Calculated properties

We ran LDA on the Ti-Ru-Rh-Zn compound TiRuRhZn (F-43m, cubic) (remark: doubtful: it includes the strain energy of another functional's geometry) and found that its ΔE$_{f}$ is -0.54 eV per atom.

We ran r2SCAN on H4Al2Si2O9 (P1) and found that its computed minimum direct band gap is 5.902 eV.

We ran r2SCAN on the (100) face of RbAgH$_{2}$Br$_{4}$ (I222, orthorhombic) (9.2 Å thin film) and found that its γ$_{surf}$ is 0.24 J/m².

We ran PBEsol on a neutral Cu-on-Zn antisite in Cu3Zn (C2/m) (32-atom cell, Zn-rich) and found that its E$_{form}$ is 0.42 eV.

We ran HSE06 on the (010) face of Mg-Ga-Al compound Mg$_{3}$Ga$_{2}$Al (Ibam, orthorhombic) (7.1 Å thin film) and found that its computed E$_{gap}$ is 0.00 eV.

When CsRbCdSnTe$_{4}$ (I222, orthorhombic) is calculated with optB86b-vdW, the computed E$_{gap}$ is 0.94 eV.

We ran HSE06 on a neutral vacant Ga site (site 2 of 2) in InGa$_{2}$B$_{2}$Sb$_{5}$ (Cm, monoclinic) (30-atom host supercell) and found that its electronic density of states near the Fermi level (within about 0.4 eV) is 0.196 states/eV per atom.

When In$_{5}$AsSb$_{4}$ (I-4, tetragonal) is calculated with MACE-MPA-0+D3(BJ) (machine-learned potential), the single-crystal elastic constant C44 is 26.08 GPa, the Voigt-Reuss-Hill Poisson ratio ν$_{VRH}$ is 0.335, the empirically predicted hardness H$_{V}$ is 2.577 GPa, the longitudinal acoustic velocity (polycrystalline average) is 3.491 km s⁻¹, the v$_{t}$ (polycrystal) is 1.740 km s⁻¹ and the Θ$_{D}$ (elastic) is 180.4 K.